Calculated properties

Crystal, Symmetry, Case, Theory, Remark, Result, observed
YAl2Ge2, P-3m1, "neutral point defect V_Al, 30-atom cell, from the pure elements", DFT (LDA), doubtful: it includes the strain energy of another functional's geometry, E_f 0.7 eV, -
bcc In(111) slab, -, 7.7 Å film, DFT-PBEsol, -, vacuum work function 3.9 eV, "In (tetragonal, I4/mmm): work function 4.12 eV"
La3Al3N2O6, Cm, "neutral Al vacancy (3-fold site), 28-atom cell, from the pure elements", MACE-MPA-0 (machine-learned potential), -, E_f 6.7 eV, -
211 MAX phase Ti2AlC(11-20) slab, -, 6.1 Å film, PET-OMAD-S (machine-learned potential), -, surface energy σ 2.5 J/m², -
TaNb2C3(001) slab, I4/mmm, 6.7 Å film, DFT-PBEsol, doubtful: it includes the strain energy of another functional's geometry, surface energy σ 1.8 J/m², -
ordered W0.5Mo0.5S1.5Se0.5, Cm, "free-standing 2D crystal, 1 layer", vdW-DF-cx, doubtful, electron affinity 4.4 eV, -
TaSi(0001) slab, P63/mmc, 9.8 Å film, DFT-r2SCAN, doubtful: it includes the strain energy of another functional's geometry, surface energy σ 1.3 J/m², -
Ti2N(001) slab, I41/amd, 6.5 Å film, RPBE, -, density of states N(E) averaged over approximately E_F ± 0.2 eV 0.659 states/eV per atom, -
tetragonal double perovskite Sr2GaSbO6, -, "neutral point defect V_O (4-fold site), 40-atom cell, from the pure elements", DFT-PBEsol, -, E_f 3.5 eV, -
ordered In0.5Al0.5N, P3m1, -, PBE0@PBE, -, calculated E_gap 2.7 eV, "In0.5Al0.5N (alloy, wurtzite, P63mc): optical gap 2.56 eV (film, sputtered on sapphire, degenerate n-type 10^20-10^21 cm-3, Burstein-Moss shifted)"
gamma-TiAl(110) slab, -, 12.0 Å film, DFT-PBE, -, vacuum work function 4.1 eV, -
K2PtC2(11-20) slab, P-3m1, 7.6 Å film, DFT-r2SCAN, -, surface energy σ 0.4 J/m², -